Q: What does HSE06 ΔSCF on r2SCAN+rVV10 geometries give for a surface Hf atom (bonded to 6 O, and to F of the adsorbate; 1.8 Å below the adsorbate-free surface's top heavy atom; one of 2 alike) beside intact adsorbed TiF4 on hydroxylated monoclinic HfO2(-111), with 2.3 terminal OH and 2.3 bridging OH per nm² (coverage 0.76 per nm²) (remark: its lab check passed, but had no case like this; less sure for a transition metal in a compound)?
A: The Hf 4f7/2 BE shift from the substrate signal is 0.22 eV.